DFT results

Task: estimate the r2SCAN meta-GGA result for the 11 non-hydroxyl O atoms (those within 4 Å of the defect) at interstitial H (charge -1; as a hydroxyl; nearest metals Ga at 2.4 Å, In at 2.4 Å, Ga at 2.5 Å, Zn at 2.6 Å and Ga at 2.7 Å) in amorphous indium gallium zinc oxide with an atomic ratio of In:Ga:Zn = 1:4:1 (remark: not checked against measurements; a learned potential made the glass; metals trap two of the electrons, and in HSE06 such forms are almost never as stable as charge +1; without the cell's charged background, about 0.2 eV higher per unit of positive charge).
Answer: mean initial-state O 1s binding-energy shift (relative to the same atoms without the defect) -0.25 eV

Q: What does r2SCAN meta-GGA give for the 102 O atoms in amorphous indium gallium zinc oxide with an atomic ratio of In:Ga:Zn = 2:3:1 (defect-free, melt-quenched sample 8) (remark: not checked against measurements; a learned potential made the glass)?
A: The mean initial-state O 1s binding-energy shift (of the 4 bonded to 3 In and 1 Ga, relative to the mean of all) is 0.25 eV, the mean initial-state O 1s binding-energy shift (of the 18 bonded to 1 In and 2 Ga, relative to the mean of all) is -0.06 eV, the mean initial-state O 1s binding-energy shift (of the 8 bonded to 1 In, 2 Ga and 1 Zn, relative to the mean of all) is 0.02 eV, the mean initial-state O 1s binding-energy shift (of the 3 bonded to 1 In and 3 Ga, relative to the mean of all) is 0.29 eV and the mean initial-state O 1s binding-energy shift (of the 11 bonded to 1 In, 1 Ga and 1 Zn, relative to the mean of all) is -0.14 eV.

Task: estimate the r2SCAN meta-GGA result for the 10 O atoms (those within 4 Å of the defect) at an O vacancy (charge 0; the missing O was bonded to 1 In and 3 Zn; nearest metals Zn at 1.5 Å, Zn at 1.5 Å, In at 2.1 Å, Zn at 2.5 Å and Zn at 3.0 Å) in amorphous In-Zn oxide (In:Zn = 1:3) (remark: not checked against measurements; a learned potential made the glass; it may ionize in a larger cell).
Answer: mean initial-state O 1s binding-energy shift (relative to the same atoms without the defect) 0.04 eV

Q: What does r2SCAN meta-GGA give for the 9 non-hydroxyl O atoms (those within 4 Å of the defect) at interstitial H (charge -1; as a hydroxyl; nearest metals Zn at 2.4 Å, Zn at 2.4 Å, Ga at 2.6 Å, In at 2.7 Å and Ga at 3.0 Å) in amorphous indium gallium zinc oxide with an atomic ratio of In:Ga:Zn = 1:3:6 (remark: not checked against measurements; a learned potential made the glass; metals trap two of the electrons, and in HSE06 such forms are almost never as stable as charge +1; includes a lasting rearrangement of the glass; without the cell's charged background, about 0.2 eV higher per unit of positive charge)?
A: The mean initial-state O 1s binding-energy shift (relative to the same atoms without the defect) is -0.34 eV.

Q: What does r2SCAN meta-GGA give for the 12 O atoms (those within 4 Å of the defect) at an O vacancy (charge +2; the missing O was bonded to 3 Ga; nearest metals Ga at 2.2 Å, Ga at 2.5 Å, Ga at 2.6 Å, Ga at 3.1 Å and Zn at 3.1 Å) in amorphous Ga-Zn oxide (Ga:Zn = 5:1) (remark: not checked against measurements; a learned potential made the glass; without the cell's charged background, about 0.2 eV higher per unit of positive charge)?
A: The mean initial-state O 1s binding-energy shift (relative to the same atoms without the defect) is 0.28 eV.

Task: estimate the r2SCAN meta-GGA result for the 10 non-hydroxyl O atoms (those within 4 Å of the defect) at interstitial H (charge +1; as a hydroxyl; nearest metals Zn at 2.5 Å, Zn at 2.5 Å, Zn at 2.6 Å, Zn at 2.8 Å and Zn at 2.9 Å) in amorphous gallium-zinc oxide (1:5 Ga:Zn) (remark: not checked against measurements; a learned potential made the glass; includes a lasting rearrangement of the glass; without the cell's charged background, about 0.2 eV higher per unit of positive charge).
Answer: mean initial-state O 1s binding-energy shift (relative to the same atoms without the defect) 0.05 eV

Task: estimate the r2SCAN meta-GGA result for the 13 O atoms (those within 4 Å of the defect) at an O vacancy (charge 0; the missing O was bonded to 4 Zn; nearest metals Zn at 1.7 Å, Zn at 1.8 Å, Zn at 1.9 Å, Zn at 2.1 Å and Zn at 3.2 Å) in amorphous In-Zn oxide (In:Zn = 1:5) (remark: not checked against measurements; a learned potential made the glass; it may ionize in a larger cell).
Answer: mean initial-state O 1s binding-energy shift (relative to the same atoms without the defect) 0.07 eV

Q: What does r2SCAN meta-GGA give for the 13 O atoms (those within 4 Å of the defect) at an O vacancy (charge 0; the missing O was bonded to 2 In and 2 Zn; nearest metals In at 1.8 Å, In at 1.9 Å, Zn at 2.0 Å, Zn at 2.6 Å and Ga at 3.7 Å) in amorphous In-Ga-Zn oxide (In:Ga:Zn = 5:1:6) (remark: not checked against measurements; a learned potential made the glass)?
A: The mean initial-state O 1s binding-energy shift (relative to the same atoms without the defect) is 0.05 eV.